Computed values

GFN1-xTB (tight binding) run on InGaAl3P5 in Imm2 finished: Hill-averaged shear modulus GH = 34.26 GPa, Young's modulus E in the Hill approximation = 88.52 GPa, polycrystalline Poisson's ratio ν (Hill average) = 0.292, Vickers hardness (empirical model) = 5.173 GPa, polycrystalline P-wave velocity = 6.130 km/s, transverse sound velocity vt of the polycrystalline aggregate = 3.323 km/s
DFT (PBEsol) run on monoclinic Pb6S2Se3Te in P2/m finished: Hill-averaged shear modulus GH = 29.97 GPa, Young's modulus E in the Hill approximation = 75.78 GPa, polycrystalline Poisson's ratio ν (Hill average) = 0.264, polycrystalline P-wave velocity = 3.380 km/s, transverse sound velocity vt of the polycrystalline aggregate = 1.913 km/s, Debye temperature (elastic) = 208.0 K